crystal	symmetry	system	functional	remark	energy of formation [eV]
NbWO₄	Cmmm, orthorhombic	neutral Nb on the W site, 24-atom supercell, referenced to the pure elements	PET-OMAD-S (machine-learned potential)	-	-2.05
TaNbN₂	P6̄m2, hexagonal	neutral missing Nb atom, 36-atom supercell, referenced to the pure elements	MACE-MPA-0 (machine-learned potential)	-	2.18
CuGaSSe	Cc, monoclinic	neutral S on the Se site, in-plane biaxial strain of +0.75%, (001)-oriented ({001} in the tetragonal setting), supercell size 32 atoms, elemental reference states	r2SCAN meta-GGA	-	-0.23
GaAl₅N₆	R3, rhombohedral	neutral H interstitial defect, 48-atom supercell, referenced to the pure elements	DFT (PBE)	-	3.21
Cu2InAlO4	P2/m	neutral In-on-Al antisite, 32-atom cell, from the pure elements	vdW-DF	-	3.79
Nb₂O₅	-	neutral missing O atom (site 1 of 5) in a sheet, in the oxygen-rich limit, using a cell of 28 atoms	DFT (PBEsol)	-	5.73
InAl₂N₃	P3m1, trigonal	neutral missing Al atom (site 3 of 4), 48-atom supercell, referenced to the pure elements	WC	doubtful: it includes the strain energy of another functional's geometry	9.11
MnSb₂Se₄	P1̄, triclinic	neutral missing Mn atom (site 2 of 2), 28-atom supercell, referenced to the pure elements	PET-OMat-S (machine-learned potential)	not the ground state; doubtful: it includes the strain energy of another functional's geometry	0.72
Li₆ZnCl₈	Fm3̄m, cubic	neutral Zn on the Li site, 30-atom supercell, referenced to the pure elements	PBEsol+D3	doubtful: it includes the strain energy of another functional's geometry	3.88
Mg₃Al₂N₄	C2/c, monoclinic	neutral Al interstitial, 36-atom supercell, referenced to the pure elements	vdW-DF-C09	doubtful: it includes the strain energy of another functional's geometry	5.88
ZnTe	-	neutral missing Zn atom, in the tellurium-rich limit, using a cell of 32 atoms	DFT (PBEsol)	-	1.13
NiPtCd₂Al₈	P2/m, monoclinic	neutral missing Cd atom (site 2 of 2), 24-atom supercell, referenced to the pure elements	DFT (PBEsol)	-	0.38
BeZnSe₂	R3m, rhombohedral	neutral missing Zn atom, 28-atom supercell, referenced to the pure elements	r2SCAN meta-GGA	-	3.48
SnPt₂Se₆	P3̄m1, trigonal	neutral missing Se atom (site 1 of 3), 36-atom supercell, referenced to the pure elements	PET-OMat-S (machine-learned potential)	doubtful: it includes the strain energy of another functional's geometry	1.73
TiRuIrAl	P4mm, tetragonal	neutral Ti on the Al site, 32-atom supercell, referenced to the pure elements	PET-OMat-S+D3(BJ) (machine-learned potential)	-	0.30
TaNbO5	Pm	neutral O vacancy (next to 2 Ta), under +1% of biaxial strain in the (001) plane (on the ordered crystal's own axes), 28-atom cell, from the pure elements	SevenNet-l3i5 (machine-learned potential)	-	4.66
GeSi₂C₂Sn	P3m1, trigonal	neutral missing Sn atom, 24-atom supercell, referenced to the pure elements	r2SCAN meta-GGA	doubtful: it includes the strain energy of another functional's geometry	3.65
In₃P₂As	Pmm2, orthorhombic	neutral In on the As site, 24-atom supercell, referenced to the pure elements	DFT (PBEsol)	-	2.14
TaNb2C3	P-3m1	neutral C vacancy (next to 3 Nb and 3 Ta), 24-atom cell, from the pure elements	DFT (PBE)	-	0.53
Ga₇Te₁₀	R32, rhombohedral	neutral missing Te atom (site 2 of 5), in the tellurium-rich limit, using a cell of 34 atoms	optB86b-vdW	doubtful: it includes the strain energy of another functional's geometry	1.13
In₃GaAl₂As₆	P3m1, trigonal	neutral missing Al atom (site 2 of 2), 36-atom supercell, referenced to the pure elements	DFT (PBE)	doubtful: it includes the strain energy of another functional's geometry	2.58
HgZnTe2	P63mc	neutral Zn vacancy, 32-atom cell, from the pure elements	optB88-vdW	doubtful: it includes the strain energy of another functional's geometry	1.36
MoFe₂Al	I4/mmm, tetragonal	neutral Al on the Mo site, 32-atom supercell, referenced to the pure elements	DFT (PBEsol)	-	-1.13
Cd₃SSeTe	P3m1, trigonal	neutral missing Te atom (site 2 of 2), 36-atom supercell, referenced to the pure elements	DFT (PBE)	-	1.97